Calculated properties

compound; symmetry; case; functional; result
ScTi2N3; P-3m1; -; DFT (r2SCAN); phonon-limited resistivity along the most conductive direction at 300 K 23.94 uOhm cm
CuBaSi; P2₁3; -; DFT (r2SCAN); phonon-limited resistivity along the most conductive direction at 300 K 95.93 uOhm cm
Zr4AlN2; Cmcm; -; DFT (r2SCAN); "phonon-limited resistivity along the most conductive direction at 300 K 26.40 uOhm cm; resistivity anisotropy ρ_max/ρ_min 2.08; electrical resistivity due to phonon scattering at 77 K, calculated with Ziman's formula and the r2SCAN functional 3.95 uOhm cm; temperature coefficient of the phonon-limited resistivity at 300 K in r2SCAN 0.406 % per K; Drude relaxation time at 300 K (r2SCAN) 11.1 fs; unscreened plasma frequency ωp from the r²SCAN functional 3.41 eV"
Cu₄Y₃Si₄; Immm; -; DFT (r2SCAN); phonon-limited resistivity along the most conductive direction at 300 K 13.13 uOhm cm
Ni₃La₇; P6₃mc; -; DFT-PBEsol; "phonon-limited resistivity along the most conductive direction at 300 K 217.54 uOhm cm; resistivity anisotropy ρ_max/ρ_min 1.50; electron-phonon resistivity at 77 K in the Ziman approximation 63.13 uOhm cm; relative temperature coefficient of the electron-phonon resistivity, d(ln ρ)/dT, at 300 K 0.340 % per K; electron mean free time in the Drude model at 300 K 4.9 fs; DFT-PBEsol intraband plasma frequency 1.89 eV"
Zr₂YN₃; P-3m1; -; DFT (r2SCAN); phonon-limited resistivity along the most conductive direction at 300 K 17.96 uOhm cm
Fe₂Si₃; P-3m1; -; DFT (r2SCAN); phonon-limited resistivity along the most conductive direction at 300 K 17.76 uOhm cm
Y2MgAg3; P-3m1; -; DFT-PBEsol; "phonon-limited resistivity along the most conductive direction at 300 K 59.41 uOhm cm; resistivity anisotropy ρ_max/ρ_min 1.23; electron-phonon resistivity at 77 K in the Ziman approximation 15.47 uOhm cm; relative temperature coefficient of the electron-phonon resistivity, d(ln ρ)/dT, at 300 K 0.341 % per K; electron mean free time in the Drude model at 300 K 6.2 fs; DFT-PBEsol intraband plasma frequency 3.39 eV"
AlZr₂Ge; Amm2; spin-orbit: if heavy; DFT (r2SCAN); "phonon-limited resistivity along the most conductive direction at 300 K 13.57 uOhm cm; resistivity anisotropy ρ_max/ρ_min 2.51; electrical resistivity due to phonon scattering at 77 K in the Ziman approximation, using r2SCAN with any correction for spin-orbit interaction 2.93 uOhm cm; phonon-limited TCR at 300 K (r2SCAN, including any SOC correction) 0.375 % per K; τ_Drude (300 K, r2SCAN, SOC-corrected where applicable) 15.8 fs; plasma frequency (r2SCAN, with any SOC correction) 3.76 eV"
CuLiGe; P-6m2; -; DFT-PBEsol; "phonon-limited resistivity along the most conductive direction at 300 K 11.20 uOhm cm; resistivity anisotropy ρ_max/ρ_min 1.06; electron-phonon resistivity at 77 K in the Ziman approximation 2.13 uOhm cm; relative temperature coefficient of the electron-phonon resistivity, d(ln ρ)/dT, at 300 K 0.356 % per K; electron mean free time in the Drude model at 300 K 9.1 fs; DFT-PBEsol intraband plasma frequency 6.87 eV"
dibarium nitride; R-3m; -; DFT (r2SCAN); phonon-limited resistivity along the most conductive direction at 300 K 48.68 uOhm cm
TiNb2C3; P-3m1; -; DFT-PBEsol; "phonon-limited resistivity along the most conductive direction at 300 K 16.73 uOhm cm; resistivity anisotropy ρ_max/ρ_min 1.07; electron-phonon resistivity at 77 K in the Ziman approximation 1.36 uOhm cm; relative temperature coefficient of the electron-phonon resistivity, d(ln ρ)/dT, at 300 K 0.455 % per K; electron mean free time in the Drude model at 300 K 7.3 fs; DFT-PBEsol intraband plasma frequency 6.20 eV"